Simulation summary

compound	symmetry	case	theory	remark	result
amorphous InGaZnO₄ surface with OH at an areal density of 6.9 nm⁻²	-	B atom (in BCl; bonded to Cl, and to 2 O of the surface) of the adsorbed product of the step O-H* + O-BCl2* → (O)2BCl* + HCl (earlier: BCl3 binds at O-H and loses Cl as HCl), areal coverage of 0.86 per square nanometer	r2SCAN on r2SCAN+rVV10 geometries	one small patch, and a learned potential made the glass; the surface is metastable, as it has a lower form; the product may have lower forms	Q_Bader of B (ground state) 2.26 e; QTAIM charge of B in the presence of the core hole, including the hole's charge 1.65 e; number of electrons gained by the adsorbate on core-hole formation from Bader analysis, which overestimates the charge transfer 0.96
h-BN	-	substitutional Mg on the B site neighboring substitutional C on the B site (MgB–CB), using measured cell parameters, net charge 0	r²SCAN	-	B Bader charge (one atom, 4.2 Å from the defect center) 2.22 e
CoSi2	Fm-3m	B trapped at a vacancy of Co, B next to 8 Si	r²SCAN	-	net Bader charge of boron -1.59 e; B Bader volume 12.8 Å^3